Simulation summary

## Bi2GeSe4 [R-3m], ε_biax = +1.6% in the (0001) plane
OFR2 results
density of states within about 0.2 eV of the Fermi energy: 0.433 states/eV per atom

## B2Pd3Yb [P6/mmm]
MACE-MPA-0 (machine-learned potential) results
ΔHf: -0.40 eV/atom

## TiVS2Se2 [P-6m2]
r2SCAN+rVV10 results
magnetic moment per atom: 0.17 μB/atom

## RbS2Yb [P63/mmc]
SCAN+rVV10 results
CBM effective mass: 0.51 mₑ

## Al4CrPt2 [R-3m]
optB88-vdW results
density of states within about 0.4 eV of the Fermi energy: 0.236 states/eV per atom
largest on-site spin moment: 2.873 μ_B

## Cd2FeHgTe4 [Pmm2], uniaxial strain ε = +1.5% along [010]
HSE06 hybrid DFT results
computed bandgap energy: 1.45 eV

## C10H6Tl2F4N4 [C2/m], at p = 1 GPa
r2SCAN+D3(BJ) results
lowest ω_opt(Γ) (< 0 if imaginary): 20.20 cm^-1

## Ca2VRh3 [R-3m]
SevenNet-0 (machine-learned potential) results
ΔHf: -0.40 eV/atom

## Mo5Ta2 [C2/m]
DFT (PBEsol) results
remark: without LO-TO splitting
highest Γ-point phonon frequency: 263 cm^-1

## delafossite copper indium oxide, uniaxial strain ε = -1% along [1-100]
DFT (PBEsol) results
remark: doubtful
static relative permittivity: 8.7

## HfS4W [P-6m2]
DFT-LDA results
computed bandgap energy: 0.00 eV

## As2NbSn2Ti [P4mm]
DFT (PBEsol) results
lowest ω_opt(Γ) (< 0 if imaginary): 48.63 cm^-1